Simulation summary

| formula | symmetry | case | functional | remark | result |
|---|---|---|---|---|---|
| bare (111)-oriented copper surface | - | ordered monolayer of the phosphonic acid C8H19O3P (R-PO(OH)2 → RPO3* + H2, R = octyl), 2-molecule cell, 5.21 molecules/nm² | BEEF-vdW on rev-vdW-DF2 geometries | not checked against measurements; includes a rearrangement of the surface | energy change per molecule on reaction of the gas with the uncoated surface (negative if energy is released) -0.35 eV |
| decomposition of surface-bound CHC to surface-bound C2 and hydrogen adatom on W(110) | - | - | harmonic transition-state theory on RPBE//rev-vdW-DF2 | - | log₁₀ of the forward rate constant kf (s⁻¹) at 200 °C 3.0; log₁₀ of the forward rate constant kf (s⁻¹) at 300 °C 4.9; log₁₀ of the forward rate constant kf (s⁻¹) at 400 °C 6.1; base-10 logarithm of the per-site reverse rate constant in s⁻¹ at 300 °C and unit coverages 3.0 |
| L10 PdZn | P4/mmm, #123 | - | r²SCAN + SOC | not checked against measurements | squared Drude plasma frequency (ħω_p)² along a 40.3 eV²; squared Drude plasma frequency (ħω_p)² along c 83.5 eV² |
| SiO₂ layer on Si(001) (model no. 2) | - | Si dangling bond (backed by three Si, a model of the Pb1 centre) near the interface, 1.1 Å into the Si from interface 2, total charge 0, reaction: Si• + H2 → Si-H + H | LC-ωPBE | one path at one site in one model; the released atom ends up bonded, not free; the same calculation in HSE06 missed its lab check | ΔE‡ (forward) 1.31 eV; barrier height for the reverse reaction 0.89 eV; reaction energy, ΔE 0.42 eV |
| Ru (0001), bare | - | reaction Ru(EtCp)(NC4H4) → C11H12NRu* + H* (by C-H scission; Ru(EtCp)(NC4H4) = (ethylcyclopentadienyl)(pyrrolyl)ruthenium) at a full inhibitor layer of bis(dimethylamino)dimethylsilane (bound by SiMe2(NMe2)2 → SiC6H17N2* + ½ H2; 1.9 per nm²), lateral cell area: 1.57 nm² | r²SCAN+rVV10 | not checked against measurements | ΔE_rxn (separated reactants → adsorbed products) -0.03 eV |
| N₂H₄* → NH₂NH* + H* on Mo(110) already carrying 7.1 × 10¹⁴ NH/cm² | - | simulation cell of 1.12 nm² in the surface plane | RPBE//rev-vdW-DF2 | the layer rearranges into a lower form than its reference; the layer has a lower arrangement that the search missed; the layer rearranges into a higher form than its reference, and a lower one may exist; the search may have missed a lower arrangement of the layer | reverse barrier height, Eb,rev, from products at infinite separation on the surface 1.79 eV |
| fourth transition state in the aqueous cleavage of the Si-N bond of Si(NHSiH3)2(OH)-NHSiH3 (a cluster model of silicon nitride) by water (helped by NH3) | - | 3 further explicit waters, etchant at 1 mol/L, associative path; at this point: Si-N breaks | B3LYP-D4/C-PCM | - | Si–N_LG distance (LG: leaving group) 2.398 angstrom; absolute value of the imaginary frequency 112 1/cm |
| isolated Be⁰–Fe⁰ atom pair | - | lowest-energy state found, with respect to the isolated atoms | scalar-relativistic PBE0 | not checked against measurements | energy relative to the separated atoms at R = 1.4 Å 2.439 eV; energy relative to the separated atoms at R = 1.5 Å 1.411 eV; energy relative to the separated atoms at R = 1.6 Å 0.785 eV; energy relative to the separated atoms at R = 1.8 Å -0.349 eV; energy relative to the separated atoms at R = 2 Å -0.746 eV |
| La-doped, O-deficient tetragonal ZrO₂ (P42/nmc) with La on 12.5% of cation sites and compensating vacancies on 3.12% of O sites | - | zero external stress, random alloy modelled by one Zr₂₈La₄O₆₂ SQS | DFT (PBEsol) | not checked against measurements | mean high-frequency relative permittivity 5.46 |
| hydroxylated (101) surface of α-cristobalite SiO₂, 4.9 OH nm⁻², all single silanols | - | reaction O-H* + Si(nPr)Cl3 → O-SiCl3* + C3H8 (first ligand exchange), 1.63 nm² slab cell | transition-state theory on ωB97M-V//r²SCAN+rVV10 with a CCSD(T) cluster correction | r2SCAN+rVV10 missed its lab check on barriers | lg(r/s⁻¹) per free surface site, gas → TS, 1 Torr, 100 °C -21.5; lg(r/s⁻¹) per free surface site, gas → TS, 1 Torr, 200 °C -17.2; lg(r/s⁻¹) per free surface site, gas → TS, 1 Torr, 300 °C -14.4; lg(r/s⁻¹) per free surface site, gas → TS, 1 Torr, 400 °C -12.4; log10(k/s⁻¹) from the adsorbed state at 100 °C -16.4; log10(k/s⁻¹) from the adsorbed state at 200 °C -10.5 |
| chlorinated monoclinic HfO2(-111), with 2.3 terminal Cl and 6.9 bridging Cl per nm² | - | etch step *HfCl2 + *O + HF(g) + H2O(g) → *HfCl2-F + *O-H + H2O(g) (HF splitting its H-F bond over HfCl2 and O, with H2O as the proton's relay), at a site where one Hf atom starts bonded to O at 1.98, O at 2.03, O at 2.06, O at 2.17, O at 2.31, Cl at 2.42, Cl at 2.73 Å, 1.31 nm² cell | HSE06-D3(BJ)//r²SCAN+rVV10 | not checked against measurements; a barrierless path may exist; a better way to the gas may need less; a higher saddle may lie on the way; includes the strain of a crowded layer | overall barrier including desorption (largest rise from any state to a later one) 1.92 eV |
| 2H-MoS₂ | - | Va(S)–Va(Mo) complex, 2H polytype, at the measured lattice, charge 0, atom: S with 2 Mo at 2.35 to 2.36 Å, 2.5 Å from the defect | HSE06 ΔSCF on r²SCAN geometries | such values missed their lab check, which had only other elements | change in sulfur 2p binding energy from its perfect-crystal value -1.13 eV |
| short-circuited metal-ferroelectric-metal capacitor of P4mm KNbO₃(001) with NbO₂-terminated SrNbO₃(001) as the metal | - | 17 cation planes thick, ending in KO, cubic perovskite SrNbO3 strained to fit the film, abrupt single-domain model, polarity named as it started | spin-polarized r²SCAN+rVV10 on geometries relaxed without spin | the same calculation in HSE06 missed its lab check; the film lost most of its polarization as it relaxed; sensitive to the k-mesh; carriers spilled into the film in r2SCAN+rVV10, so barriers and fields reflect a pinned band edge, not the interface; rough, as the potential in the film isn't linear | Schottky barrier for electrons ΦBn (P away from the contact) -0.46 eV; φBn at the interface where P points from the film into the electrode -0.44 eV; hole SBH at the interface on the tail side of the polarization vector 2.40 eV; Φp (P pointing toward the interface) 2.39 eV |
| Cu₂O(100) with 5.6 bridging OH/nm² (model of native copper oxide) | - | reaction O-H* + MoCl5 → O-MoCl4* + HCl at a full inhibitor layer of butylphosphonic acid (bound by BuPO3H2 + OH* → PC4H10O3* + H2O; 5.6 per nm²), less one molecule per cell,, 1.43 nm² surface unit cell, gas-phase pressure of 10 Pa | transition-state theory on HSE06-D3(BJ)//r²SCAN+rVV10 | not checked against measurements; a higher saddle may lie on the way; a surface atom is drawn up, over an unknown barrier; an unconfirmed saddle; its electronic state is in doubt; the adsorbed precursor is ionized, so this holds only at about one per cell; the reference layer relaxed to a lower form; with estimated vibrations | log10 of the net rate per site in s⁻¹ at 250 °C, for this reaction in the absence of competing ones -4.4; log10 of the net rate per site in s⁻¹ at 400 °C, for this reaction in the absence of competing ones -2.8; log10 of the net rate per site in s⁻¹ at 550 °C, for this reaction in the absence of competing ones -1.8 |
| aqueous [Hg(SO₄)(H₂O)₅] complex | - | octahedral, singlet, ligand bound by 1 sulfuryl O; ligand, in any protonation state: sulfate | B3LYP-D4/C-PCM with no outer waters | - | bond length from Hg to the ligand's sulfuryl O 2.295 Å; d_min(Hg–OH2) 2.389 angstrom; longest Hg–water bond distance 2.456 angstrom |
| 4H-SiC | P63mc | interstitial C next to interstitial O, 4H polytype, charge +1, spin 1/2, about Cs symmetry, nucleus: Si with 4 C at 1.85 to 1.89 Å, 2.46 Å from the atom with the most spin, mean of 2 alike | PBEsol on HSE06 geometries | - | atomic spin population (Voronoi partitioning) 0.033 electrons |
| wz-Al₀.₇₅Sc₀.₂₅N with a cation-site Ga concentration of 8.33% | - | (0001) film, εxx = εyy = -3%, single SQS cell (Al₃₂Sc₁₂Ga₄N₄₈) | r²SCAN+rVV10 | not checked against measurements | lattice parameter a 3.127 angstrom; lattice constant c 5.167 angstrom |
| formation of Si(CH₃)(OC(CH₃)(CHC(CH₃)(O)))* and CH₃* from Si(CH₃)₂(OC(CH₃)(CHC(CH₃)(O)))* on the Ni(111) slab | - | - | rev-vdW-DF2 | not checked against measurements | ΔE of reaction with adsorbates at infinite separation -0.18 eV |
| regular O site near the interface between amorphous InGaZn₄O₇ and amorphous Al₂O₃ on top of it | - | 1.9 Å into the amorphous Al2O3 from interface 1, total charge +1, reaction: O-H → H on another O, sought towards the channel's middle | DFT (r2SCAN) | one path at one site in one model; not checked against measurements | ΔE‡ (forward) 1.57 eV |
| Sc in place of Al paired with O in place of N at the 180° domain wall on (11-20) in wurtzite AlN | - | the armchair inversion boundary, charge +1, defect at (0.333, 0.667, 0) and (-0.333, 0.333, 0) of the non-polar parent's cell, one defect per 107 Å² of wall, wall moving held flat | LDA on r²SCAN+rVV10 geometries | not checked against measurements | clean-wall barrier for an equal wall area 1.946 eV |
| low-density amorphous InGaZnO₄ (5.53 g/cm³) | - | O atom (bonded to 1 Ga and 2 Zn; 2.51 Å from the defect) at an O vacancy (charge +2; the missing O was bonded to 1 In, 1 Ga and 1 Zn; nearest metals Ga at 1.8 Å, Zn at 1.8 Å, In at 2.2 Å, Zn at 2.8 Å and Zn at 3.3 Å) | DFT (r2SCAN) | not checked against measurements; a learned potential made the glass; without the cell's charged background, about 0.2 eV higher per unit of positive charge; with the core hole its sign may differ | initial-state O 1s core-level binding energy shift relative to the O average in the defect-free film -0.32 eV; O 1s binding energy shift in the initial-state approximation, relative to the same atom without the defect 0.07 eV |
| amorphous 1:2:1 indium-gallium-zinc oxide | - | O atom (bonded to 1 In and 2 Ga; 3.00 Å from the defect) at interstitial H (charge +1; as a hydroxyl; nearest metals Ga at 2.3 Å, Zn at 2.4 Å, Ga at 2.5 Å, Zn at 2.7 Å and Ga at 2.9 Å) | HSE06 on r²SCAN geometries | such values missed their lab check; a learned potential made the glass | oxygen-17 quadrupolar coupling C_Q 5.87 MHz |
| diamond cubic Si | Fd3̄m, #227 | Oᵢ–Nᵢ complex, charge 0, spin 1/2, about Cs symmetry, nucleus: Si with 4 Si at 2.36 to 2.43 Å, 5.63 Å from the atom with the most spin | r²SCAN on HSE06 geometries | this charge is never the stable one | atomic spin population (Voronoi partitioning) 0.056 electrons |
| wz-Al₀.₆₇Sc₀.₃₃N with a cation-site Ga concentration of 50% | - | zero external stress, random alloy modelled by one Ga₂₄Sc₁₆Al₈N₄₈ SQS | r²SCAN+rVV10 | - | Ga effective coordination number 4.0; mean bond length around Ga 1.960 angstrom; Al effective coordination number 4.0; mean bond length around Al 1.903 angstrom; Sc effective coordination number 4.0; mean bond length around Sc 2.076 angstrom |